{"compound": "MnAl2B", "space_group": "Pmmn", "method": "DFT (r2SCAN)", "modulus of elasticity in shear [GPa]": 64, "E [GPa]": 161}